Simulation summary

Calculations on InAlPSb [P3m1] (on the lattice of InAlAsSb) with DFT-PBEsol yield a mean distance to the closest neighbouring atom of 2.532 Å and a mean distance between the phosphorus site and the 4 closest atoms of 2.576 Å.
With DFT-PBE, we obtain for MgSnO₂ [No. 156] (using the MgZnO₂ cell parameters) a mean distance to the closest neighbouring atom of 1.950 Å and a mean distance between the tin site and the 4 closest atoms of 2.181 Å.
Calculations on WMoS₃Se [No. 156] (-4.5% equibiaxial strain in (0001), other strain components zero) with PBE+D3(BJ) yield a mean distance to the closest neighbouring atom of 2.398 Å, a minimum distance from Se to its nearest neighbors of 2.504 Å and a largest Se–ligand distance in the first coordination shell of 2.504 Å.
Calculations on ScZnAlO₄ [No. 160] (+2% equibiaxial strain in (0001), other strain components zero) with DFT-PBEsol yield a mean distance to the closest neighbouring atom of 1.946 Å, a minimum distance from Zn to its nearest neighbors of 1.973 Å and a largest Zn–ligand distance in the first coordination shell of 2.007 Å.
Calculations on ordered Hg₀.₅Zn₀.₅Se [No. 156] (+1% equibiaxial strain in (0001), other strain components zero) with DFT-r2SCAN yield a mean distance to the closest neighbouring atom of 2.536 Å, a minimum distance from Zn to its nearest neighbors of 2.447 Å and a largest Zn–ligand distance in the first coordination shell of 2.543 Å.
With DFT-PBEsol, we obtain for zeta-Fe2N-type W₂C (+1.6% [001] uniaxial strain, lateral dimensions fixed) a mean distance to the closest neighbouring atom of 2.107 Å, a minimum distance from C to its nearest neighbors of 2.107 Å and a largest C–ligand distance in the first coordination shell of 2.122 Å.
With DFT-r2SCAN, we obtain for SrLaCuO4 [Cmmm] (-2.4% biaxial strain in the (001) plane, other dimensions held) a mean distance to the closest neighbouring atom of 2.072 Å, a minimum distance from La to its nearest neighbors of 2.307 Å and a largest La–ligand distance in the first coordination shell of 2.716 Å.
With DFT-PBEsol, we obtain for Ta₂Mo₂Co₁₁Ni [No. 38] (-2.25% equibiaxial strain in (001), other strain components zero) a mean distance to the closest neighbouring atom of 2.412 Å, a minimum distance from Ta to its nearest neighbors of 2.483 Å and a largest Ta–ligand distance in the first coordination shell of 2.522 Å.
Calculations on nickeline (NiAs) (using the MnAs cell parameters) with DFT-PBEsol yield a mean distance to the closest neighbouring atom of 2.458 Å and a mean distance between the nickel site and the 8 closest atoms of 2.512 Å.
Calculations on Nb₄ZrN₅ [No. 71] with DFT-PBE (remark: doubtful) yield a mean distance to the closest neighbouring atom of 2.196 Å and a cell parameter along the c axis of 15.93 Å.
Calculations on AuScO₂ [No. 194] with DFT-PBEsol (remark: doubtful) yield a mean distance to the closest neighbouring atom of 2.053 Å and a minimum distance from O to its nearest neighbors of 2.036 Å.
Calculations on KClF₄ [No. 140] (using the KBrF₄ cell parameters) with DFT-r2SCAN yield a mean distance to the closest neighbouring atom of 1.979 Å and a mean distance between the chlorine site and the 4 closest atoms of 1.820 Å.